First-principles data

[transition-state theory on rev-vdW-DF2//r2SCAN+rVV10] amorphous SiO₂ film surface with an areal OH density of 4.1/nm², reaction [C4H9O3P]H* + HfCp(NMe2)3 → [C4H9O3P]Hf(C5H5)(NMe2)2* + HNMe2 (HfCp(NMe2)3 = (cyclopentadienyl)tris(dimethylamido)hafnium) at a full inhibitor layer of butylphosphonic acid (bound by BuPO3H2 + OH* → PC4H10O3* + H2O; 3.4 per nm²), lateral cell area 1.45 nm², under 10 Pa of gas (remark: not checked against measurements; from a constrained structure, not a true saddle; one patch of a glass that a learned potential made; the slab has a lower form; the top may be a constrained point on the way into the layer; with estimated vibrations): Arrhenius activation energy of the reaction from the adsorbed state (250 °C) = 0.60 eV, log10 of the rate constant of the reaction from the adsorbed state in s⁻¹ (250 °C) = 4.4, log10 of the reverse rate constant in s⁻¹ (250 °C) = -1.3, log10 of the reaction probability per collision (250 °C) = -9.7